Calculations on a surface Mo atom (bonded to H and 10 Mo, and to Si of the adsorbate; level with the adsorbate-free surface's top heavy atom; one of 2 alike) beside intact adsorbed SiH3(NEt2) on bare Mo(110) surface (adsorbed at an areal density of 0.89/nm²) with PBEsol ΔSCF on r2SCAN+rVV10 geometries (remark: its lab check passed, but had no case like this; at best metastable, as a reacted form is lower) yield a BE(Mo 3d5/2) relative to the Fermi edge with single-line experimental calibration of 227.63 eV and a Mo 3d5/2 BE shift from the substrate signal of -0.27 eV. Calculations on a Mo atom (bonded to 2 O and 2 Cl, and to O of the surface) of intact adsorbed MoO2Cl2 on amine-functionalized monoclinic HfO2(001) bearing 3.8 bridging NH2 and 3.8 bridging OH groups per square nanometer (adsorbed at an areal density of 0.95/nm²) with PBEsol ΔSCF on r2SCAN+rVV10 geometries (remark: its lab check passed, but had no case like this; the surface is metastable, as it has a lower form; its calibration, in a metal, may not carry over; less sure, as electrons probably drifted into a level that the hole pulls down; functionals disagree widely; less sure for a transition metal in a compound) yield a Mo 3d5/2 BE (vs. E_vac of the adsorbate-free surface, one-point calibration to experiment) of 236.34 eV.